{"compound": "In3P2As", "space_group": "P3m1, no. 156", "method": "B3LYP", "calculated energy gap [eV]": 0.93}